Calculated properties

At the scalar-relativistic Hartree-Fock level, the isolated neutral V–Br diatomic system (unrestricted formalism, lowest electronic state obtained) (remark: unlike r2SCAN's) shows a net number of unpaired electrons at 0.35 Å of 2, a net number of unpaired electrons at 0.9 Å of 4, a net number of unpaired electrons at 1 Å of 6, a net number of unpaired electrons at 1.3 Å of 2, a net number of unpaired electrons at 1.4 Å of 2 and a net number of unpaired electrons at 1.5 Å of 4.

According to rev-vdW-DF2//r²SCAN+rVV10, acetic acid adsorbed on bare Mo(110) (1.12 nm² cell) (remark: this method missed its lab check on desorption; the adsorbed molecule has a nearly broken bond) has a molecular adsorption energy, E(surface + molecule) − E(surface) − E(molecule) of -1.69 eV.

According to DD-PBE0 on HSE06 geometries, Te on Si's site next to a vacancy of Si in diamond cubic Si (space group Fd-3m) (charge +1, spin 1/2, about Cs symmetry, nucleus: Si with 3 Si at 2.35 to 2.48 Å, 3.7 Å from the atom with the most spin, mean of 2 alike) has a spin density integrated over the atom's Voronoi cell of 0.028 electrons.

According to optB88-vdW//r²SCAN+rVV10, the reaction O-H* + Ru(EtCp)(dmpd) → O-Ru(EtCp)* + Hdmpd (Ru(EtCp)(dmpd) = (2,4-dimethylpentadienyl)(ethylcyclopentadienyl)ruthenium) on amorphous Ta$_{2}$O$_{5}$ surface bearing 4.7 OH groups per nm² (1.27 nm² periodic slab model) (remark: not checked against measurements; one patch of a glass that a learned potential made; the slab has a lower form) has an adsorbed-product state energy with respect to the isolated reactants of -1.23 eV, an overall reaction energy, separated reactants to separated products of 0.76 eV, an E(separated products) − E(separated reactants), with the surface annealed of -0.08 eV and a by-product desorption energy of 1.99 eV.

According to transition-state theory on optB88-vdW//r²SCAN+rVV10 (no better than guessing on published processes), the initial uptake of Si2Cl6 after the inhibitor (dimethylamino)trimethylsilane (100 Pa; a full layer wherever it stays) on bare Cu(111) against SiOCH (modelled by methylated amorphous SiO$_{2}$ with 2.8 Si-CH$_{3}$ and 1.4 OH per nm²) (precursor supplied at 10 Pa) (remark: r2SCAN+rVV10 missed its lab check on sticking probabilities; first steps on ideal surfaces, not a film's selectivity; one patch of a glass that a learned potential made; the limits are for a further step that takes 1 s or no time; the slab may have a lower form; this approach missed its lab check on selectivity; uptake on Cu(111) may be too low; uptake on SiOCH may be too low) has a lower bound on the base-10 logarithm of the uptake rate on Cu(111) relative to SiOCH at 550 °C of 2.4 and an orders of magnitude by which uptake on Cu(111) is faster than on SiOCH at 550 °C, upper limit of 4.5.

According to RPBE on rescaled r²SCAN geometries, an unsupported (001) film with a thickness of 0.78 nm, made of MoSi$_{2}$ (space group I4/mmm) (6-atomic-layer slab, both surfaces Si-terminated, unrelaxed spacing of 1.29 Å to the subsurface Mo layer, ordered N adlayer (9.7 atoms/nm²) on the top surface, T = 300 K, transport along [110]) (remark: not checked against measurements) has a G$_{ball}$/W of 6.14 G₀/nm, a ballistic electrical conductance divided by cross-section area of 0.603 ×10¹⁵ S/m², a bulk-normalized ballistic conductance per area of 5.21 and a conductivity normalised by its bulk value at the same constant τ of 3.43.

At the r²SCAN+rVV10 level, wurtzite AlN with Mg on 16.7% of the cation sites and Ta on 8.33% of the cation sites ((0001) film at -3% biaxial strain, one quasi-random Al36Mg8Ta4N48 cell) (remark: not checked against measurements) shows a static dielectric constant perpendicular to c at fixed strain of 8.15 and a clamped static relative permittivity along the c axis of 9.57.

According to r2SCAN, hydrogen trapped by the carbon vacancy in TiC (space group Fm$\bar{3}$m) (H coordinated by 6 Ti) has a H LVM energy (lowest of 3 modes, fixed host) of 99 meV, an intermediate ħω of the three localized H modes in a rigid host lattice of 99 meV and a highest vibrational mode energy ħω of H (host atoms fixed) of 99 meV.

At the rev-vdW-DF2 level, an ordered monolayer of the thiol C12H23F3S (R-SH → RS* + ½ H2, R = 12,12,12-trifluorododecyl) on bare Cu(111) surface (surface density 3.04 molecules per nm², 1 in each cell) (remark: not checked against measurements) shows a φ (uncoated substrate) of 5.06 eV.

According to r2SCAN, LuRuB$_{4}$ (space group Pbam) (geometry optimized at the r²SCAN level, axis convention c < a < b) has a ⟨v$_{F}$⟩ of 5.03 ×10⁵ m/s.

At the HSE06 on r²SCAN geometries level, an O atom (bonded to 1 In and 3 Zn at 1.96 to 2.23 Å) (the higher in coupling of 2 such) in amorphous In-Zn mixed oxide with a molar In-to-Zn ratio of 1:5 (non-defective cell, melt-quench realization 2) (remark: such values missed their lab check; a learned potential made the glass) shows a ¹⁷O C_Q of -3.08 MHz.

According to LAK on r²SCAN geometries, an O atom (neighbours Zn at 1.99 Å (which has 5 O), Zn at 2.03 Å (5 O), Zn at 2.06 Å (4 O), In at 2.19 Å (4 O); 3.07 Å from the defect) at an O vacancy holding one H (charge 0; as H on metal; the missing O was bonded to 1 In, 1 Ga and 1 Zn; nearest metals Ga at 2.0 Å, In at 2.0 Å, Zn at 2.1 Å, Zn at 2.8 Å and Ga at 3.0 Å) in amorphous phase of InGaZnO$_{4}$ (3 K/ps quench) (remark: a learned potential made the glass; it may ionize in a larger cell; this form is never the stable one in HSE06) has a spin-up minus spin-down s-electron count in the atomic PAW sphere of 0.007 electrons and a p-orbital spin population in the atom's PAW sphere of 0.049 electrons.

At the RPBE//rev-vdW-DF2 level, cyclo[C(CHCH)CHCHCHCHCH]* → cyclo[C(CHC)CHCHCHCHCH]* + H* on Ru(0001) shows an activation energy from the adsorbed reactant of 0.37 eV.

At the a collision-limit estimate on ωB97M(2)//PBE0-D3(BJ) level, the gas-phase reaction Zr(NMe2)3(NEtMe) → Zr(NMe2)3 + NEtMe (remark: not checked against measurements) shows an upper limit of log10 k∞ (k∞ in s⁻¹) at 200 °C of -21.5, an upper limit of log10 k∞ (k∞ in s⁻¹) at 300 °C of -14.3 and an upper limit of log10 k∞ (k∞ in s⁻¹) at 400 °C of -9.2.

According to G₀W₀@r²SCAN + r²SCAN+rVV10 relaxation energies, a P substitutional on Mo (P$_{\mathrm{Mo}}$) in 2H-MoS$_{2}$ (space group P6$_{3}$/mmc) (remark: not converged with the cell's size; not checked against measurements) has a (1-/0) level relative to the valence band maximum of 0.40 eV.

According to PBEsol, Ag$_{3}$Sb (space group Pmmn) (r2SCAN-relaxed structure, a < c < b) has a G/A (ballistic) across (111) of 0.339 ×10¹⁵ S/m².

According to r²SCAN+rVV10 on rescaled rev-vdW-DF2 geometries, Sb_Ta in TaSi$_{2}$(10$\bar{1}$2) (Si-terminated, site depth 1.2 Å) (Sb moves off-site on relaxation) (remark: the same calculation in rev-vdW-DF2 missed its lab check on pure metals) has an E$_{form}$(Sb_Ta) with respect to SbH$_{3}$(g) − 3/2 H$_{2}$(g) and solid Ta of 0.63 eV.

At the B2GP-PLYP-D3(BJ)//ωB97X-D3(BJ) level, the gas-phase dissociative electron attachment e⁻ + Ti(OH)3 → Ti(OH)2 + OH⁻ (remark: not checked against measurements) shows a 0 K thermochemical threshold energy of 3.32 eV.

According to r²SCAN+rVV10, WCl5 adsorbed on amorphous Al2O3 with 7.2 OH per nm² (coverage 0.90 per nm², intact) (remark: one small patch, and a learned potential made the glass; the surface is metastable, as it has a lower form) has a deformation energy of the surface of 0.45 eV, an E$_{def}$(adsorbate) of 0.57 eV, an interaction energy of adsorbate and substrate frozen in their adsorbed geometries of -3.15 eV, a nonlocal vdW term of the adsorption energy of -0.49 eV, a change in zero-point vibrational energy on adsorption of 0.02 eV and a highest harmonic wavenumber of the adsorbate of 408 cm⁻¹.

At the RPBE level, interstitial O at the (112)[1-10] symmetric tilt grain boundary in θ-CuAl2 (one solute atom per 0.83 nm²) (remark: not checked against measurements; the fracture surfaces are metastable) shows a solute-induced change in the work of separation per solute atom in the Rice-Wang model, lowest-energy site on either fracture surface (negative = embrittling) of -0.27 eV.

At the PBEsol + Kubo-Greenwood level, randomly placed interstitial C atoms in CoSi (space group P213) (3.1 per 100 lattice sites, atoms at rest, averaged over directions) (remark: not checked against measurements; unreliable and perhaps mostly an artifact, as the method gives even the perfect crystal a sizable resistivity; the host has few or slow carriers, so it may be off severalfold; the interstitials may not be on their most stable site; another site could change it twofold or more) shows a residual resistivity ρ$_{0}$ of 399 μΩ·cm and a specific residual resistivity of the defects ρ$_{0}$/c of 130 μΩ cm per % of sites.

At the B3LYP-D4/C-PCM level, Si–N bond cleavage in the silicon oxynitride cluster model Si(OSiH$_{3}$)$_{3}$-NHSiH$_{3}$ by HF together with H$_{3}$O⁺ in aqueous solution (3 more waters included explicitly, 1 mol dm⁻³ etchant with its components already associated, proceeds associatively) (remark: this method missed its lab check; ωB97M-V's Si-N barriers are far below those from measured etch rates) shows a Gibbs free energy at 25 °C of the upper point relative to the lower point (points taken from the ωB97M-V barrier) of 39.5 kJ/mol.

At the r²SCAN+rVV10 level, the reaction Ga(CH3)3(g) → Ga(CH3)2* + CH3* (dissociative adsorption; Ga(CH3)2 goes to the As atom and CH3 to the Ga atom) at a threefold atom at the trench's edge and the dimer atom that it bears (bare Ga and bare As) on clean GaAs(001) β2(2×4) (2.55 nm² simulation cell) shows a zero-point vibrational energy (ZPVE) correction to the adsorption energy of the reactant before it reacts of 0.04 eV and a zero-point energy correction to the reaction energy from the separated reactants to the product of 0.07 eV.

According to LAK on r²SCAN geometries, InAs:Se (F-43m, N_Se = 6.6×10²⁰ cm⁻³, 3.7% of As sites) (ordered neutral dopants, r2SCAN+rVV10 lattice parameters of the pristine host, spin-orbit coupling neglected) (remark: the same calculation in HSE06 missed its lab check; the sampled k-points may miss some valleys) has a height of the Fermi level above the valence band top of 1.786 eV, a shift of the absorption edge to higher energy of 1.317 eV, a conduction-electron optical mass m$_{opt}$ of 0.258 mₑ and an ω$_{p}$ (unscreened) of 1.88 eV.

According to r²SCAN ΔSCF, the nearest metal to an H on metal at an O vacancy holding one H (charge +1) in a-InGaZnO (In:Ga:Zn = 5:1:6) (remark: not checked against measurements; a learned potential made the glass; without the cell's charged background, about 0.2 eV higher per unit of positive charge) has a site-averaged Ga 2p CLS (4 Ga sites, site BE minus mean Ga BE in the defect-free film) of 0.33 eV, a lowest Ga 2p chemical shift from the mean gallium binding energy in the defect-free film (4 sites where the atom is gallium) of 0.15 eV, a XPS binding-energy shift of Ga 2p from the gallium average in the defect-free film (highest value among 4 sites where the probed atom is Ga) of 0.50 eV, a site-averaged In 3d CLS (4 In sites, site BE minus mean In BE in the defect-free film) of 0.20 eV, a lowest In 3d chemical shift from the mean indium binding energy in the defect-free film (4 sites where the atom is indium) of 0.11 eV and a XPS binding-energy shift of In 3d from the indium average in the defect-free film (highest value among 4 sites where the probed atom is In) of 0.33 eV.

According to PBEsol ΔSCF on r²SCAN+rVV10 geometries, a surface Al atom (bonded to 3 N and F; 1.9 Å below the adsorbate-free surface's top heavy atom; one of 2 alike) beside reacted SiCl4 (split into Cl3Si (on F) and Cl (on Al)) on AlN(0001) with 0.75 F per top-layer Al atom (adsorbate coverage of 1.00 per nm²) (remark: its lab check passed, but had no case like this; the slab has an unscreened polarization field; the slab's own field lowers the top's lines by roughly 0.55 eV against the substrate's; other products may be lower) has an Al 2p3/2 chemical shift referenced to the substrate's own Al 2p3/2 line of 0.71 eV.

According to ωB97X-D3(BJ), gaseous TiCpCl⁺ (doublet, cation of: chloro(cyclopentadienyl)titanium) has a zero point energy (ZPE) of 2.338 eV.

According to LAK on r²SCAN geometries, an O atom (bonded to 3 In and 1 Zn; 2.97 Å from the defect) at an O vacancy (charge +2; the missing O was bonded to 3 In and 2 Zn; nearest metals Zn at 2.2 Å, In at 2.4 Å, In at 2.4 Å, Zn at 2.4 Å and In at 2.6 Å) in amorphous In-Zn oxide (In:Zn = 1:2) (remark: such values missed their lab check; a learned potential made the glass) has a ¹⁷O C_Q of 1.45 MHz.

At the LDA level, Sr+Mo co-substituted ZrO$_{2}$ with the tetragonal P42/nmc structure (cation-site fractions: 6.25% Sr, 6.25% Mo) (no applied stress, one SQS realization with cell contents Zr$_{28}$Sr$_{2}$Mo$_{2}$O$_{64}$) (remark: not checked against measurements) shows a one third of the trace of the optical dielectric tensor of 5.63.

At the HSE06 on r²SCAN+rVV10 geometries level, rock salt Ga0.75Sc0.25N with compensating vacancies on 2.08% of the cation sites and compensating vacancies on 2.08% of the N sites (stress-free, one quasi-random Ga35Sc12N47 cell) (remark: this method missed its lab check) shows a calculated band gap (counting any defect levels) of 2.31 eV.

At the transition-state theory on optB88-vdW//r²SCAN+rVV10 level, the reaction WCl5 → WCl4* + Cl* at a full inhibitor layer of butanethiol (bound by BuSH → C4H9S* + ½ H2; 5.6 per nm²) on bare TiN(100) (1.78 nm² cell, gas at 10 Pa) (remark: not checked against measurements; from a constrained structure, not a true saddle; the inhibitors move aside, over an unknown barrier; the reference layer relaxed to a lower form; the top may be a constrained point on the way into the layer; with estimated vibrations) shows a decadic logarithm of the rate coefficient in s⁻¹ for reaction out of the adsorbed state at 400 °C of -8.5.

At the optB88-vdW//r²SCAN+rVV10 level, the reaction MoCl5 → MoCl4* + Cl* at a full inhibitor layer of methanesulfonic acid (bound by MeSO3H → CH3SO3* + ½ H2; 6.1 per nm²), less one molecule per cell, on clean W(110) surface (1.48 nm² periodic slab model) (remark: not checked against measurements; from a constrained structure, not a true saddle; the inhibitors move aside, over an unknown barrier) shows a transition-state energy relative to the separated reactants of 0.28 eV, an E$_{TS}$ − E$_{IS}$, with the adsorbed state as initial state (IS) of 2.42 eV and a shift of the transition-state energy by the inhibitor, inhibited less uninhibited surface, each at its best site of 6.28 eV.